First-principles data

When indium incorporated on the molybdenum sublattice (In_{Mo}) in 2H-MoS2 is calculated with r2SCAN+rVV10 with HSE06 band edges (remark: further charges may be stable), the trap level Et − Ev (0/−) is 0.43 eV and the trap depth Ec − Et (0/−) is 1.04 eV.
We ran DFT-HSE06 on the sulfur vacancy (V_{S}) in Ag2ZnSiS4 [No. 31] (2a position with (x, y, z) = (0, 0.39, 0.85)) and found that its trap level Et − Ev (2+/0) is 0.47 eV, its trap depth Ec − Et (2+/0) is 2.07 eV, its trap level Et − Ev (0/−) is 2.27 eV, its trap depth Ec − Et (0/−) is 0.27 eV, its trap level Et − Ev (−/2−) is 2.34 eV and its trap depth Ec − Et (−/2−) is 0.20 eV.
We ran r2SCAN with HSE06 band edges on terbium incorporated on the calcium sublattice (Tb_{Ca}) in CaMgSi [No. 62] (remark: 4f levels left out) and found that its trap level Et − Ev (+/0) is 0.28 eV and its trap depth Ec − Et (+/0) is 0.01 eV.
When antimony incorporated on the tellurium sublattice (Sb_{Te}) in BaTe4O9 [No. 15] (Wyckoff site 8f, x = 0.2, y = 0.02, z = 0.45) is calculated with DFT-HSE06, the trap level Et − Ev (+/−) is 1.56 eV and the trap depth Ec − Et (+/−) is 2.74 eV.
When lithium incorporated on the beryllium sublattice (Li_{Be}) in BeSiAsP [No. 24] is calculated with DFT-HSE06, the trap level Et − Ev (0/−) is 0.07 eV and the trap depth Ec − Et (0/−) is 1.46 eV.
When H vacancy in C7H7LiO4 [P21/c] (site 4e at 0.29 0.58 0.42) is calculated with DFT-HSE06, the trap level Et − Ev (0/−) is 1.77 eV and the trap depth Ec − Et (0/−) is 2.49 eV.
We ran DFT-HSE06 on the chlorine–hafnium complex (Cl_{O}–Hf_{Ga}) in β-Ga2O3 (remark: the host may rearrange around Cl_O–Hf_Ga(0); at or just beyond a band edge in HSE06) and found that its trap level Et − Ev (2+/0) is 4.45 eV and its trap depth Ec − Et (2+/0) is -0.27 eV.
We ran DFT-HSE06 on an interstitial nitrogen atom (N_{i}) in Si and found that its trap level Et − Ev (+/0) is 0.50 eV, its trap depth Ec − Et (+/0) is 0.65 eV, its trap level Et − Ev (0/−) is 0.86 eV and its trap depth Ec − Et (0/−) is 0.28 eV. When Si (Fd-3m) is measured, the defect level below the conduction band is 0.142 eV (for N, donor, ion implanted at 625 C, possibly interstitial N) and the defect level below the conduction band is 0.142 eV (for N, donor, implanted at 625 C, possibly interstitial N).
We ran PBE0 on the aluminum–tin complex (Al_{Hf}–Sn_{Hf}) in monoclinic HfO2 (remark: the host may rearrange around Al_Hf–Sn_Hf(+1)) and found that its trap level Et − Ev (+/0) is 0.95 eV.
When hydrogen incorporated on the carbon sublattice (H_{C}) in 3C-SiC [No. 216] is calculated with DFT-HSE06 (remark: further charges may be stable), the trap level Et − Ev (3+/+) is 0.90 eV, the trap depth Ec − Et (3+/+) is 1.33 eV, the trap level Et − Ev (+/0) is 2.05 eV and the trap depth Ec − Et (+/0) is 0.18 eV.
We ran r2SCAN+rVV10 with HSE06 band edges on a native arsenic interstitial (As_{i}) in K2LiInAs2 [No. 64] and found that its trap level Et − Ev (+/0) is 0.57 eV, its trap depth Ec − Et (+/0) is 0.84 eV, its trap level Et − Ev (0/−) is 0.83 eV and its trap depth Ec − Et (0/−) is 0.59 eV.
We ran DFT-HSE06 on a copper antisite on the zinc site (Cu_{Zn}) in CuZn2AlSe4 [No. 121] and found that its trap level Et − Ev (0/−) is 0.47 eV and its trap depth Ec − Et (0/−) is 1.77 eV.
We ran DFT-HSE06 on the molybdenum vacancy (V_{Mo}) in double perovskite Ba2ZnMoO6 and found that its trap level Et − Ev (4+/3+) is 0.60 eV, its trap depth Ec − Et (4+/3+) is 3.02 eV, its trap level Et − Ev (2−/6−) is 2.40 eV and its trap depth Ec − Et (2−/6−) is 1.22 eV.
When Pr vacancy in NaPrO2 [I41/amd] is calculated with DFT-HSE06 (remark: 4f levels left out), the trap level Et − Ev (−/3−) is 1.67 eV and the trap depth Ec − Et (−/3−) is 3.07 eV.
We ran DFT-r2SCAN on sodium incorporated on the calcium sublattice (Na_{Ca}) in fluorite CaF2 and found that its trap level Et − Ev (+/0) is -0.22 eV and its trap level Et − Ev (0/−) is 0.35 eV.
When a tin antisite on the aluminum site (Sn_{Al}) in CuAlSnSe4 [No. 82] is calculated with DFT-HSE06 (remark: further charges may be stable), the trap level Et − Ev (+/−) is 1.49 eV and the trap depth Ec − Et (+/−) is 0.10 eV.